formula & space group & method & remark & result & experiment \\
\hline
monoclinic Ca$_2$ScIrO$_6$ & C2/m, No. 12 & r2SCAN meta-GGA & - & volume 12.0 A^3/atom & - \\
KCrF3 & I4/mcm & DFT (PBE) & - & formation energy per atom -2.48 eV per atom & - \\
tetragonal GdAgSn$_2$ & P4/mmm, No. 123 & r2SCAN meta-GGA & - & shear modulus μ 29 GPa; modulus of elasticity 77 GPa & - \\
rhombohedral LiVTc$_2$O$_6$ & R3, No. 146 & r2SCAN meta-GGA & - & volume 10.3 A^3/atom & - \\
rhombohedral HSiBO$_3$ & R3, No. 146 & r2SCAN meta-GGA & - & density 0.87 g/cc; energy relative to competing phases 73 meV atom⁻¹; crystal binding energy relative to isolated atoms 5.77 eV per atom & - \\
monoclinic Mg$_2$CdAs$_2$ & Cm, No. 8 & HSE06 hybrid DFT & - & theoretical E$_{gap}$ 0.80 eV & - \\
monoclinic CoAlSb$_2$Se$_6$ & P2$_1$/m, No. 11 & HSE06 hybrid DFT & - & theoretical direct band gap 1.44 eV & - \\
monoclinic Cu$_2$Nb$_3$S$_6$ & Cm, No. 8 & DFT (PBE) & - & density 5.08 g/cc; energy relative to competing phases -5 meV atom⁻¹; crystal binding energy relative to isolated atoms 5.16 eV per atom; electronic DOS g(E$_F$) 0.31 per eV per atom & - \\
monoclinic PdIBr & Pc, No. 7 & r2SCAN+rVV10 & - & net magnetic moment μ 0.00 μB per atom & - \\
Pd8P & P-62m & DFT (PBEsol) & - & net magnetic moment μ 0.00 μB per atom & - \\
orthorhombic TlScSb$_2$O$_8$ & Imm2, No. 44 & r2SCAN+rVV10 & - & net magnetic moment μ 0.00 μB per atom & - \\
tetragonal Be$_{11}$SiB$_2$C$_4$ & P$\bar{4}$m2, No. 115 & diffusion Monte Carlo on cohesion (with LDA's fixed nodes, against r2SCAN+rVV10) & - & DMC correction to E$_{coh}$ -0.42 eV per atom & - \\
orthorhombic KNa$_2$BO$_3$ & Pmmn, No. 59 & r2SCAN meta-GGA & - & net magnetic moment μ 0.00 μB per atom & - \\
monoclinic ordered Zr$_{0.5}$Ti$_{0.5}$S$_2$ & P2/m, No. 10 & HSE06+D3 & - & net magnetic moment μ 0.00 μB per atom & - \\
tetragonal MnV$_2$O$_6$ & I4/mmm, No. 139 & DFT (PBE) & - & formation energy per atom -2.21 eV per atom & MnV2O6 (C2/m): formation enthalpy -477.9 kcal/mol, or -2.303 eV/atom (298 K, calorimetry) \\
K2NiF4-type Sr$_2$CoO$_4$ & - & r2SCAN+U & the magnetic order is undecided & net magnetic moment μ 0.00 μB per atom & - \\